Formula	System	Functional	Remark	Result
Ge(111), with one H on each top Ge atom	etch step (*Ge)SiH2Cl + H2O(g) → *GeH + SiH2Cl(OH)(g) (H2O breaking the last Si-Ge back bond), 1.25 nm² cell	rev-vdW-DF2//r²SCAN+rVV10	not checked against measurements	reactant adsorption energy (negative if bound) -0.18 eV; net energy change from isolated reactants to isolated products -0.43 eV; ΔE (separated reactants → adsorbed products) -0.65 eV; E_des of the gaseous product 0.22 eV
ZrF₄ (β polymorph), (100) surface	ligand transfer F* + Zn(C2H5)2 → C2H5* + ZnF(C2H5), which hands C2H5 to a top Zr atom (originally bonded to 6 F), surface area of 1.54 nm² per cell	rev-vdW-DF2//r²SCAN+rVV10	not checked against measurements	adsorption energy before reaction (negative if bound) -0.26 eV; energy of reaction between the separated reactants and the separated products 0.88 eV